Computed values

r²SCAN run on PtSr–a-ZrO₂ interface (remark: a learned potential made the glass; this method failed a lab check: effective work function on HfO₂) finished: metal gate effective work function = 3.58 eV
r²SCAN run on NiPt–a-ZrO₂ interface (remark: a learned potential made the glass; this method failed a lab check: effective work function on HfO₂) finished: metal gate effective work function = 4.83 eV
r²SCAN run on AgPt–a-Al₂O₃ interface (remark: a learned potential made the glass; this method failed a lab check: effective work function on HfO₂) finished: metal gate effective work function = 4.36 eV
r²SCAN run on In–a-Al₂O₃ interface (remark: a learned potential made the glass; this method failed a lab check: effective work function on HfO₂) finished: metal gate effective work function = 3.87 eV
r²SCAN run on V₃Ta–a-Al₂O₃ interface (remark: a learned potential made the glass; this method failed a lab check: effective work function on HfO₂) finished: metal gate effective work function = 3.79 eV
r²SCAN run on Y3Pt on amorphous ZrO2 (remark: a learned potential made the glass; this method failed a lab check: effective work function on HfO₂) finished: metal gate effective work function = 3.53 eV
r²SCAN run on CdPt–a-Al₂O₃ interface (remark: a learned potential made the glass; this method failed a lab check: effective work function on HfO₂) finished: metal gate effective work function = 4.43 eV
r²SCAN run on Sr₃Au–a-Al₂O₃ interface (remark: a learned potential made the glass; this method failed a lab check: effective work function on HfO₂) finished: metal gate effective work function = 3.29 eV